Computed values

formula	symmetry	case	functional	remark	result	expt.
Y2ZnAl3	#194	-	LDA	-	density of states within about 0.4 eV of the Fermi level 0.619 states/eV per atom	-
Hf4GaPbAs6	I-42m	-	HSE06	-	density of states within about 0.4 eV of the Fermi level 0.320 states/eV per atom	-
Pt3AuZn2	#123	-	SOGGA	-	density of states within about 0.4 eV of the Fermi level 0.334 states/eV per atom	-
Ca3YLu2Co6	#65	-	vdW-DF-cx	-	density of states within about 0.4 eV of the Fermi level 1.540 states/eV per atom	-
PtMn	P4/mmm	+0.8% uniaxial strain along [001]	LDA (VWN)	doubtful: the run may have ended in a false, metastable or unconverged electronic or spin state	density of states within about 0.4 eV of the Fermi level 0.635 states/eV per atom; largest spin moment on one atom 3.557 μB	unstrained PtMn (P4/mmm): ordered moment 4.3 μB (for Mn, atomically ordered)
YAg2Si2	#69	-	LDA	-	density of states within about 0.4 eV of the Fermi level 0.234 states/eV per atom	-
LiTi2C	#8	-	vdW-DF-C09	-	density of states within about 0.4 eV of the Fermi level 0.798 states/eV per atom	-
Ta3AlC2 MAX phase	-	uniaxially strained by +1.5% along [0001]	MS-PBEl	-	density of states within about 0.4 eV of the Fermi level 0.176 states/eV per atom; energy relative to the unstrained cell 2.869 meV/atom; uniaxial stress, positive in tension 4.777 GPa	-